Calculated properties

## Ca3In2As4 (#58), -1.5% equibiaxial strain in (010)
DFT-PBEsol results
remark: doubtful: the gap is so narrow that the bands may be inverted
electron effective mass: 0.05 m₀

## TaCu (#123)
WC results
calculated bandgap: 0.0 eV